{"formula": "Ir(Me-amd)(CO)2(g) + CH3(g) → Ir(CH3NC(CH3)NCH2)(CO)2(g) + CH4(g)", "case": "Me-amd: N,N'-dimethylacetamidinate", "xc": "transition-state theory with Eckart tunneling on r²SCAN-D4//ωB97X-D3(BJ)", "remark": "not checked against measurements", "log10 of the high-pressure-limit rate constant (cm³ molecule⁻¹ s⁻¹) at 100 °C": -14.7, "log10 of the high-pressure-limit rate constant (cm³ molecule⁻¹ s⁻¹) at 200 °C": -14.4, "log10 of the high-pressure-limit rate constant (cm³ molecule⁻¹ s⁻¹) at 300 °C": -14.2, "log10 of the high-pressure-limit rate constant (cm³ molecule⁻¹ s⁻¹) at 400 °C": -14.0}
{"formula": "formation of SiH2(CH3)(N(CH3)2) and BH2CH3 by gas-phase ligand metathesis of SiH(CH3)2(N(CH3)2) with BH3", "xc": "transition-state theory with Eckart tunneling on ωB97M-V//ωB97X-D3(BJ)", "remark": "not checked against measurements; the pair may be trapped as a complex", "log10 of the high-pressure-limit rate constant (cm³ molecule⁻¹ s⁻¹) at 100 °C": -19.6, "log10 of the high-pressure-limit rate constant (cm³ molecule⁻¹ s⁻¹) at 200 °C": -18.5, "log10 of the high-pressure-limit rate constant (cm³ molecule⁻¹ s⁻¹) at 300 °C": -17.7, "log10 of the high-pressure-limit rate constant (cm³ molecule⁻¹ s⁻¹) at 400 °C": -17.2}